At the r2SCAN+D4 level, rhombohedral MgBiO$_3$ in R-3 (-1% biaxial strain in the (10-10) plane) shows an average volume per atom of 13.2 Å^3/atom.
According to HSE06, orthorhombic MoWO$_5$ in Amm2 has an average volume per atom of 12.9 Å^3/atom.
At the GFN1-xTB (tight binding) level, tetragonal NaAg$_4$Br$_5$ in I4/mmm shows an average volume per atom of 24.9 Å^3/atom.
At the MS2 level, trigonal Ga$_3$P$_2$As in P3m1 (-2.25% biaxial strain in the (0001) plane) shows an average volume per atom of 20.7 Å^3/atom.